## Cs₂AgAuBr₅Cl in Fmm2
MACE-MPA-0 (machine-learned potential) results
volume per atom: 36.2 Å3/atom